First-principles data

PBEsol at r²SCAN's lattice predicts that a H–O defect pair (H_i–O_i) in ordered Hf0.5Zr0.5O2 (space group Pc, No. 7) (orthorhombic (polar), alternately stacked (001) planes of Hf and Zr, defect charge -3, C1 point symmetry) has a bond length H-Zr (the shortest at the defect, 96-site cell, one k-point) of 1.927 Å and a mean distance from O to 2 Zr neighbours (for the defect's O, 96-site cell, one k-point) of 2.068 Å.